DFT results

At the HSE06 level, a Hf$_\text{Ga}$ center in zinc-blende GaAs [F-43m, #216] (neutral, 1 unpaired electron) (remark: from a small supercell, whose images affect the defect strongly) shows a radial distance R of the 4 nearest As atoms from Hf of 2.58 Å.